r²SCAN predicts that OsReO6 [Fm-3m] has a formation energy per atom of -1.42 eV per atom.

r²SCAN gives gamma-NaAlO2 a calculated electronic band gap of 4.42 eV.

HSE06 gives rhombohedral CsWIF6 [R3m] a calculated electronic band gap of 2.77 eV.

PBE predicts that rhombohedral SmRh3 [R-3m] has a formation energy per atom of -0.52 eV per atom.